DFT results

Calculations on Cs2Cu2MnCl6 (space group C2/m) with r2SCAN+U+rVV10 shifted to the HSE06 gap yield a long-wavelength index of refraction of 1.82, a high-frequency dielectric constant of 3.31, a RI at 589 nm of 1.86, a zero-frequency electronic birefringence Δn(0) of 0.031, a Δn(589 nm) of 0.032 and a νd of 25.
With DFT (r2SCAN), we obtain for monoclinic LaMoB3 (space group P21/m) a hyperbolic window width of 0.00 eV and a mean imaginary part of the interband dielectric function from 800 to 2500 nm of 47.
With DFT (r2SCAN), we obtain for tetragonal ScPtIn5 (space group P4/mmm) an average Bader charge of Sc of 1.39 e, an average Bader charge of Pt of -1.32 e and an average Bader charge of In of -0.02 e.
Calculations on triclinic Rb2Ag2ZrSeS3 (space group P1) with r2SCAN+rVV10 yield a number of 4p electrons per rubidium atom in filled states of 6.0, a rubidium 4p band centre (filled states only, valence band top at zero) of -10.79 eV, a number of 4d electrons per silver atom in filled states of 9.8, a silver 4d band centre (filled states only, valence band top at zero) of -3.46 eV, a number of 4d electrons per zirconium atom in filled states of 2.9 and a number of 4p electrons per selenium atom in filled states of 4.8.